{"compound": "unsupported (011) nanosheet comprising 8 cationic layers of orthorhombic Pca21-ZrO₂", "system": "bulk P along [001], H₂O surface density of 2 per 38 Å² on each of the two faces", "method": "r2SCAN+rVV10", "remark": "not checked against measurements; it may have no barrier to the lower form; only metastable", "change from the bulk in the spacing between cation layers 7 and 8 (counted from the polarization's positive face) [%]": -8.8}
{"compound": "a free-standing (101) film of 8 cation layers cut from polar orthorhombic (Pca21) HfO2", "system": "polar axis c, 1×2 cell, with 1 × (OH⁻ added on the positive face and H⁺ added on the negative face) per 73 Å² cell", "method": "r2SCAN+rVV10", "remark": "not checked against measurements", "change from the bulk in the spacing between cation layers 7 and 8 (counted from the polarization's positive face) [%]": -11.3}